DFT results

PbGe2 in P-6m2, #187 was studied in rSCAN, where its density of states within about 0.4 eV of the Fermi energy equals 0.191 states/eV per atom.
Within r²SCAN, Ti2NbN3 in Pmmm, #47 (under +2.25% shear between [001] and [010]) is found to have a density of states within about 0.4 eV of the Fermi energy of 0.428 states/eV per atom, an energy difference ΔE with respect to the unstrained lattice of 2.286 meV atom⁻¹ and a shear stress τ of 3.234 GPa.
Sb4NBr in P3m1, #156 was studied in optB88-vdW, where its density of states within about 0.4 eV of the Fermi energy equals 0.401 states/eV per atom.
Within r2SCAN+D3(BJ), Mg2LaCu9 in P63/mmc, #194 is found to have a density of states within about 0.4 eV of the Fermi energy of 0.405 states/eV per atom.
ordered CoSn0.5Si0.5 in Imm2, #44 was studied in LDA, where its density of states within about 0.4 eV of the Fermi energy equals 0.666 states/eV per atom.
ZrNbCN in P4mm, #99 (under uniaxial strain of +3% in the [001] direction) was studied in r²SCAN, where its density of states within about 0.4 eV of the Fermi energy equals 0.372 states/eV per atom and its σ (uniaxial, tension positive) equals 12.57 GPa.
MnS2 in Pnma, #62 was studied in GGA-PBEsol, where its density of states within about 0.4 eV of the Fermi energy equals 0.479 states/eV per atom and its largest local magnetic moment (spin contribution) equals 2.184 Bohr magnetons. Experiment gives MnS2 (pyrite, Pa-3) an ordered moment of 5 μB (for Mn).
NbCoAl in Amm2 (+1% uniaxial strain along [010]) was studied in GGA-PBE, where its density of states within about 0.4 eV of the Fermi energy equals 0.938 states/eV per atom.
Within LDA, ordered Hf0.2Ti0.8Se2 in P-3m1, #164 (-3.6% equibiaxial strain in (0001), other strain components zero) is found to have a density of states within about 0.4 eV of the Fermi energy of 0.333 states/eV per atom.
InAg3O2 in Cmme, #67 (under an applied pressure of 6 GPa) was studied in r2SCAN+D3(BJ), where its density of states within about 0.4 eV of the Fermi energy equals 0.166 states/eV per atom.
Within LDA, NbW3S3Se5 in Pm, #6 ((001) in-plane biaxial strain of +2.4%) is found to have a density of states within about 0.4 eV of the Fermi energy of 0.241 states/eV per atom.
Within BLYP, C14 TiZn2 (remark: doubtful) is found to have a density of states within about 0.4 eV of the Fermi energy of 1.156 states/eV per atom.
Within GGA-PBEsol, Hf2Zr4CS5 in P3m1 is found to have a density of states within about 0.4 eV of the Fermi energy of 0.524 states/eV per atom.
Within GGA-PBE, NiZnSSe in Cm, #8 is found to have a density of states within about 0.4 eV of the Fermi energy of 0.721 states/eV per atom and a largest local magnetic moment (spin contribution) of 0.718 Bohr magnetons.
Within GGA-PBEsol, HfVN2 in P4/mmm, #123 (ISPIN = 1) is found to have a density of states within about 0.4 eV of the Fermi energy of 0.748 states/eV per atom and an energy difference E − EFM (reference initialized as FM) of 12.51 meV per V atom.
NiMn2Se4 in Fd-3m was studied in WC (remark: doubtful), where its density of states within about 0.4 eV of the Fermi energy equals 0.518 states/eV per atom, its DOS spin polarization near EF equals 46.21 % and its largest local magnetic moment (spin contribution) equals 3.433 Bohr magnetons.